DFT results

Q: What does PBEsol ΔSCF on r2SCAN+rVV10 geometries give for a surface Ni atom (bonded to 3 Si, and to N of the adsorbate; level with the adsorbate-free surface's top heavy atom) beside reacted NO (split into N (on Ni and Si) and O (on Si)) on bare NiSi(010), in the setting Pnma, whose b is the shortest axis (coverage 0.89 per nm²) (remark: its lab check passed, but had no case like this; the thin slab distorts; the surface is metastable, as it has a lower form; its calibration, in a metal, may not carry over; other products may be lower)?
A: The binding energy Eb of the nickel 2p3/2 level with respect to the Fermi energy after calibration to one experimental line is 852.61 eV.

Task: estimate the RPBE ΔSCF on r2SCAN+rVV10 geometries result for a surface Ni atom (bonded to 6 Al and 4 Ni, and to C of the adsorbate; 0.1 Å below the adsorbate-free surface's top heavy atom; one of 2 alike) beside intact adsorbed CH2 on clean NiAl(110) (adsorbed at an areal density of 1.08/nm²) (remark: its lab check passed, but had no case like this).
Answer: binding energy Eb of the nickel 2p3/2 level with respect to the Fermi energy after calibration to one experimental line 852.79 eV and ΔEB(Ni 2p3/2) relative to the substrate line -0.09 eV